Calculated properties

the lutetium nickel germanide LuNiGe (Pnma) was studied in r2SCAN, where its volume per atom equals 16.6 Å^3/atom.